Computed values

aqueous equilibrium [B(OH)4]⁻ + C4H6O6 ⇌ [B(C4H4O6)(OH)2]⁻ + 2 H2O, ligand, in any protonation state: L-tartrate by PBE0-D3(BJ)/SMD//B3LYP-D4 with 12 explicit outer waters (remark: not checked against measurements, and ωB97M-V/SMD's mean absolute error on binding constants is 1.8 log units) → logarithm of the equilibrium constant (log_10 K) at 25 °C 8.0
the reaction MoCl5* + Al* → MoCl4* + AlCl* on Mo(111) by r2SCAN+rVV10//rev-vdW-DF2 (remark: this method puts whole depositions too far uphill) → energy change of the surface reaction, each species adsorbed on its own -0.23 eV
F-covered Re(0001) (1.0 F atoms per nm² on the terrace), etch step *ReF + *F → ReF2(g) (the Re is an adatom, and takes F from the terrace), surface area of 1.05 nm² per cell by r2SCAN+rVV10 (remark: the open-shell product is less sure) → zero-point correction to the reaction energy to the separated products -0.03 eV
gaseous AsH2(SiMe3), name: (trimethylsilyl)arsine by PBE0-D3(BJ)//ωB97X-D3(BJ) (remark: not checked against measurements) → first vertical ionization energy 8.81 eV, adiabatic ionization energy 8.07 eV
a shorted capacitor of tetragonal (P4mm) PbTiO3 (001) between Pt(001) electrodes, 13 cation planes thick, ending in PbO, fcc Pt strained to fit the film, abrupt single-domain model by PBEsol with a finer k-mesh on r2SCAN+rVV10 geometries (remark: the same calculation in r2SCAN+rVV10 missed its lab check; includes any change in the interface's bonding) → change in electron Schottky barrier height on polarization reversal (P away from minus toward the electrode) 0.33 eV
AlCl/α-cristobalite SiO2(101), single-silanol density 4.9 nm⁻², undissociated, 0.61 molecules/nm² by r2SCAN+rVV10 (remark: this method missed its lab check; at best metastable, as a reacted form is lower in r2SCAN+rVV10) → adsorption energy E_ads (negative = exothermic) -0.74 eV
near-interfacial V_O defect with one N atom added, a-Al2O3 on a-In3GaZn2O8, 6.7 Å into the a-In3GaZn2O8 from interface 2 by HSE06 (remark: one site in one model; the defect moves or rebonds away from this site; a lower structure may be missing; not checked against measurements) → nitrogen binding energy (positive when bound, relative to the free atom) for a charge-conserving reaction at q = +2 1.28 eV, Eb(N) at EF = EC of a-In3GaZn2O8 (vs. free N atom, Eb > 0 means bound) 2.49 eV
I2 on Si-terminated NbSi2(10-12) by r2SCAN+rVV10//rev-vdW-DF2 (remark: the same calculation in rev-vdW-DF2 missed its lab check; some starts fell apart, so it may be short-lived) → E_ads (negative if bound) -0.73 eV, E_f (vs. HI(g), H2(g)) -0.63 eV
the gas-phase dissociative electron attachment e⁻ + Cu(acac)(N2) → Cu(N2) + acac⁻, acac: acetylacetonato by ωB97M-V//ωB97X-D3(BJ) (remark: not checked against measurements; a ligand is only loosely held, with no true bond) → thermochemical onset at 0 K 1.34 eV
gaseous NbOBr3⁻, doublet, anion of: tribromooxoniobium by ωB97X-D3(BJ) → ZPE 0.140 eV, min. harmonic vib. freq. 27 cm⁻¹, highest harmonic frequency 1026 cm⁻¹
amorphous phase of In-Ga-Zn-O with 2:2:1 cation stoichiometry, O atom (bonded to 1 In and 2 Ga at 1.84 to 2.11 Å), quenched sample no. 4, free of defects by r2SCAN with semicore states (remark: such values missed their lab check; a learned potential made the glass) → C_Q (e²qQ/h) of ¹⁷O 6.69 MHz
a free-standing (010) film of 6 cation layers cut from polar orthorhombic (Pca21) HfO2, polar axis c, with 2 NH3 taken up on each face per 26 Å² cell by one-shot HSE06 on r2SCAN+rVV10 orbitals and geometries (remark: not checked against measurements; sensitive to the arrangement of H) → IP − IP_bare (each from the bulk valence band edge and averaged over both faces) -2.56 eV
low-density amorphous InGaZnO4 (4.75 g/cm³), O atom (bonded to 2 In and 1 Ga; 3.62 Å from the defect) at an O vacancy (charge +2; the missing O was bonded to 3 In; nearest metals In at 2.2 Å, In at 2.3 Å, In at 2.6 Å, Ga at 3.3 Å and Zn at 3.7 Å) by r2SCAN (remark: not checked against measurements; a learned potential made the glass; includes a lasting rearrangement of the glass; without the cell's charged background, about 0.2 eV higher per unit of positive charge; with the core hole its sign may differ) → O 1s binding energy shift without final-state effects, relative to the O average in the defect-free film 0.36 eV, change in the atom's initial-state O 1s binding energy on introducing the defect 0.28 eV
bilayer of MoSSe (Se-Mo-S from the bottom) on MoSe2 sliding from AbA BaB to AbA CbC stacking, stacking listed bottom to top, anions in uppercase, layers strained to a common in-plane lattice constant by LDA (remark: not checked against measurements; the LDA lacks long-range dispersion) → binding energy between AbA BaB-stacked layers 13.71 meV/Å²
alpha-As2Se3, point defect B_{i} by r2SCAN+rVV10 → r_min(B–Se), charge state q = +3 1.93 angstrom, r_min(B–Se), charge state q = +1 2.05 angstrom, r_min(B–Se), charge state q = 0 2.05 angstrom, r_min(B–Se), charge state q = -1 2.04 angstrom
an isolated pair of neutral Ge and Sn atoms, lowest electronic state found, relative to the separate atoms by scalar-relativistic PBE0 (remark: not checked against measurements) → pair interaction energy at an interatomic distance of 2.2 Å -1.902 eV
rough Ir(111) (fcc, 0.75 ML self-adatoms, random lattice sites), mean of 2 realizations, slab cross-section 102 Å² by LAK + Boltzmann transport (remark: the same calculation in r2SCAN missed its lab check) → diffuse scattering fraction 1 - p (0 for specular scattering) 0.845, resistivity increase due to surface scattering times film thickness, per surface, for thick films 5.00 μΩ cm nm
reaction AlH(Cp)* → AlH* + (Cp)* on Al/Rh-terminated RhAl(110) by harmonic transition-state theory on optB88-vdW//rev-vdW-DF2 (remark: the same calculation in rev-vdW-DF2 missed its lab check on barriers) → log10 of the forward rate constant in s⁻¹ at 200 °C 11.1, log10 of the forward rate constant in s⁻¹ at 300 °C 11.5, log10 of the forward rate constant in s⁻¹ at 400 °C 11.8, log10 of the backward rate constant in site⁻¹ s⁻¹ at 300 °C and unit coverages 10.3
4H-SiC(0001) with one Si–H bond at every outermost Si atom, band of the umbrella of CH3 bonded to Si (3 modes per cell) at the reacting site after the step Si-H* + SiMe3(NMe2) → Si-SiMe3* + HNMe2, in-plane cell area of 1.0 nm² by PBEsol (remark: the product may have lower forms) → harmonic vibrational frequency (intensity-weighted average) 1199 cm⁻¹
cyclo[CCHCHCHCH]* → cyclo[CCCHCHCH]* + H* on Ni/Si-terminated NiSi(111) by harmonic transition-state theory on optB88-vdW//rev-vdW-DF2 (remark: the same calculation in rev-vdW-DF2 missed its lab check on barriers) → log10 of the forward rate constant in s⁻¹ at 200 °C 5.1, log10 of the forward rate constant in s⁻¹ at 300 °C 6.6, log10 of the forward rate constant in s⁻¹ at 400 °C 7.6, log10 of the backward rate constant in site⁻¹ s⁻¹ at 300 °C and unit coverages 0.7
gaseous 4-FC6H4NH2, name: 4-fluoroaniline by ωB97M-V without VV10//ωB97X-D3(BJ) → magnitude of the dipole moment 2.85 D, static isotropic electronic polarizability α_iso 12.0 Å³
amorphous phase of In-Ga-Zn-O with 3:1:1 cation stoichiometry, O atom (bonded to 3 In and 1 Ga at 2.01 to 2.27 Å), quenched sample no. 3, free of defects by r2SCAN (remark: such values missed their lab check; a learned potential made the glass) → C_Q (e²qQ/h) of ¹⁷O 2.82 MHz, EFG asymmetry parameter η 0.38
magnesium oxide MgO, point defect Ce_{Mg}, q = +2, defect density 1×10²⁰ cm⁻³, without phonon-carrier scattering by PBEsol (partly with r2SCAN force constants) + T-matrix and Boltzmann transport (remark: the same calculation in r2SCAN missed its lab check on dopants that give free carriers) → lattice thermal conductivity κL at 300 K in the mass-only approximation for defect scattering 43.3 W/(m K)
wurtzite Al0.67Sc0.33N with Zn on 8.33% of the cation sites and O on 8.33% of the anion sites, stress-free, one quasi-random Al28Sc16Zn4N44O4 cell by r2SCAN+rVV10 → longitudinal acoustic velocity along c (open circuit) 8.25 km s⁻¹